Computed values

GaSb [F-43m], recoiling Ga atom, bonded to 4 Sb, 144-atom cell at 0 K, kicked along [-1 -0.72 0.65], 11° from pointing at a bonded neighbour, on a line that passes 0.5 Å from the Sb atom 2.6 Å ahead, one trajectory after a recoil of 15.7 eV by r2SCAN molecular dynamics (remark: the pseudopotentials are a few % off in the closest collision) -> time of the highest potential energy 236.8 fs, distance of the struck atom from its site (at the highest potential energy) 2.13 Å, closest Ga-Ga approach in the cell 2.13 Å, closest Ga-Sb approach in the cell 1.74 Å, closest Sb-Sb approach in the cell 2.52 Å